DFT results

When NiPd2PtSi4 in Pm (+2% equibiaxial strain in (010), other strain components zero) is calculated with DFT-PBEsol, the N(E) within ~0.2 eV of EF is 0.292 states/eV per atom, the energy difference ΔE with respect to the unstrained lattice is 13.14 meV atom⁻¹ and the average in-plane stress (tensile positive) is 7.189 GPa.

In the lab, unstrained Si3N4 (amorphous) shows a band gap of 5.0 eV (approximate value). We ran HSE06@PBE on β-Si3N4 in P63/m (+2.4% biaxial strain in the (0001) plane, other dimensions held) and found that its calculated energy gap is 5.7 eV.

We ran MACE-MPA-0 (machine-learned potential) on RuNiGeSi in Pmn21 (-3% uniaxial strain along [100]) and found that its volume is 14 Å^3/atom.

We ran DFT-PBE on CoIr in C2/m and found that its calculated energy gap is 0.0 eV.

Measurements on CsF (NaCl structure, Fm-3m) at ambient pressure find a band gap of 9.8 eV. When NaCl-type CsF (2 GPa) is calculated with HSE06@PBE, the calculated energy gap is 7.6 eV.

We ran DFT-PBE on MoCrC2 in P4/mmm and found that its enthalpy of formation is 0.1 eV per atom.

We ran MACE-MPA-0 (machine-learned potential) on AlPt in P4/mmm and found that its volume is 15 Å^3/atom.

We ran DFT-r2SCAN on fluorite-type CoSi2 ([111] axis strained by +3%, remaining dimensions unchanged) and found that its N(E) within ~0.2 eV of EF is 0.336 states/eV per atom, its average vF is 7.557 10⁵ m/s, its energy difference ΔE with respect to the unstrained lattice is 10.42 meV atom⁻¹ and its uniaxial stress (+ tensile, − compressive) is 8.867 GPa.